Computed values

Formula & Space group & Theory & Magnetization M [Bohr magnetons per atom] \\
\hline
KCs$_2$SbF$_6$ & P4/nmm & r²SCAN+rVV10 & 0.00 \\